Calculated properties

formula, case, theory, remark, "electron-impact ionization rate coefficient (Maxwellian electrons, kT = 2 eV) [m³/s]", "electron-impact ionization rate coefficient (Maxwellian electrons, kT = 3 eV) [m³/s]", "electron-impact ionization rate coefficient (Maxwellian electrons, kT = 5 eV) [m³/s]", "electron-impact ionization rate coefficient (Maxwellian electrons, kT = 10 eV) [m³/s]"
gaseous W(OH)4, name: tetrahydroxotungsten, binary-encounter-Bethe (BEB) theory on G0W0 levels//ωB97X-D3(BJ), not checked against measurements, 8.9e-16, 4.7e-15, 2.3e-14, 1e-13
gaseous ZnEt(OMe), name: ethyl(methoxo)zinc, binary-encounter-Bethe (BEB) theory on G0W0 levels//ωB97X-D3(BJ), not checked against measurements, 3.1e-16, 2.6e-15, 1.7e-14, 9e-14
gaseous Si(OH)3(OMe), name: trihydroxy(methoxy)silane, binary-encounter-Bethe (BEB) theory on G0W0 levels//ωB97X-D3(BJ), not checked against measurements, 1.3e-16, 1.4e-15, 1.2e-14, 7.3e-14
gaseous Al(NCO), name: (isocyanato)aluminium, binary-encounter-Bethe (BEB) theory on G0W0 levels//ωB97X-D3(BJ), not checked against measurements, 3.5e-16, 2.4e-15, 1.4e-14, 6.2e-14
gaseous FeH(CO)2, name: dicarbonylhydridoiron, binary-encounter-Bethe (BEB) theory on G0W0 levels//ωB97X-D3(BJ), not checked against measurements; a ground state's spin is unsure, 4.3e-16, 2.6e-15, 1.4e-14, 6.7e-14
gaseous Si(OH)3(OEt), name: ethoxytrihydroxysilane, binary-encounter-Bethe (BEB) theory on G0W0 levels//ωB97X-D3(BJ), not checked against measurements, 1.7e-16, 1.8e-15, 1.5e-14, 9.2e-14
gaseous CH2Ph, name: benzyl radical, binary-encounter-Bethe (BEB) theory on G0W0 levels//ωB97X-D3(BJ), not checked against measurements, 7.4e-16, 4.7e-15, 2.6e-14, 1.2e-13
gaseous GaCl2(iPr-amd), "name: dichloro(N,N'-diisopropylacetamidinato)gallium", binary-encounter-Bethe (BEB) theory on G0W0 levels//ωB97X-D3(BJ), not checked against measurements, 7.6e-16, 6.5e-15, 4.5e-14, 2.4e-13
gaseous As(SiH3)2, name: bis(silyl)arsenic, binary-encounter-Bethe (BEB) theory on G0W0 levels//ωB97X-D3(BJ), not checked against measurements, 5.9e-16, 4.4e-15, 2.6e-14, 1.2e-13
gaseous Cr(CO)4(PH3), name: tetracarbonyl(phosphine)chromium, binary-encounter-Bethe (BEB) theory on Hartree-Fock orbitals with an ωB97M-V threshold, not checked against measurements; its ionization threshold is unsure, 6e-16, 3.6e-15, 2.1e-14, 1.1e-13
gaseous MoCl5(OSiMe3), name: pentachloro(trimethylsiloxo)molybdenum, binary-encounter-Bethe (BEB) theory on G0W0 levels//ωB97X-D3(BJ), not checked against measurements, 7.8e-16, 7.2e-15, 5e-14, 2.6e-13
gaseous Et2S2, name: diethyl disulfide, binary-encounter-Bethe (BEB) theory on G0W0 levels//ωB97X-D3(BJ), not checked against measurements, 7.3e-16, 5.2e-15, 3.1e-14, 1.5e-13